First-principles data

HSE predicts that the H interstitial paired with a Ga-site vacancy (Hᵢ–V_{Ga}) in GaAs (charge -1, spin 1/2, about Cs symmetry, nucleus: As with 4 Ga at 2.45 to 2.47 Å, 4.15 Å from the atom with the most spin, mean of 2 alike) (remark: probably depends on the cell's size; the isotropic part lacks core polarization; in a test radical the isotropic part was over 25% off the all-electron value) has a ⁷⁵As isotropic hyperfine coupling constant a_iso of 5.28 MHz and an axial component T of the As-75 hyperfine tensor (A∥ = a_iso + 2T) of 9.20 MHz.